DFT results

orthorhombic Ca2 Ge1 Sn1 Te4 [Imma] was studied in r2SCAN+rVV10, where its bulk modulus equals 46 GPa. K2Te3 [Pnma] was studied in r2SCAN+rVV10, where its E_form equals -0.86 eV per atom. Within HSEsol, tetragonal Ga4 Se4 Si1 [I-4] is found to have a calculated Eg of 2.36 eV. Within DFT (r2SCAN), the (331) surface of Ta8MoGa2Ge [Cccm] is found to have a surface formation energy of 2.13 J/m². γ′-Fe3PdN(211) was studied in DFT (r2SCAN), where its surface formation energy equals 1.99 J/m². The (103) surface of AgGaSi2As2P2 [P-4] was studied in DFT (r2SCAN), where its surface formation energy equals 0.72 J/m². Within DFT (r2SCAN), monoclinic Ge1 Ru2 Si1 [P2_1] is found to have a magnetic moment of 0.00 μB per atom. Within DFT (r2SCAN), tetragonal Al2 Be1 N4 Si1 [I-4] is found to have a calculated Eg of 4.04 eV. Within DFT (r2SCAN), monoclinic As3 Li5 Mg1 Zn1 [Cm] is found to have a r2SCAN electronic dielectric constant of 8.01. Within DFT (r2SCAN), tetragonal Co5 Fe11 [P4/mmm] is found to have a magnetic moment of 2.42 μB per atom. Within perturbation theory for the dielectric response (r2SCAN), tetragonal Ba2 Ca2 O1 Sb2 [I4/mmm] is found to have an ε∞ (polaron model input) of 8.00. tetragonal Be1 S4 Zn3 [P-4m2] (temperature: 300) was studied in DFT (r2SCAN), where its r2SCAN BTE lattice thermal conductivity along c at 300 K equals 17.14 W/mK and its r2SCAN isotope effect P = (κ_pure − κ_nat)/κ_nat on the lattice thermal conductivity at 300 K equals 5.7 %. Within HSE06 with spin-orbit coupling where it matters, at 300 K, SrPdO3 [Pnma] (carriers: electrons) is found to have an n-type DOS effective mass md* at the HSE06 level of 3.65 m0. monoclinic Al1 O3 Sc1 [C2/m] was studied in r2SCAN+rVV10, where its E_form equals -3.60 eV per atom. Experiment gives Mg3 N2 (anti-bixbyite, Ia-3) a band gap of 2.8 eV. Within hybrid DFT (HSE06), hexagonal Mg3 N2 [P6_3/mmc] is found to have a calculated Eg of 2.51 eV. tetragonal Ba4 Fe1 N2 Zn1 [P4/mmm] was studied in DFT (r2SCAN), where its bulk modulus equals 35 GPa.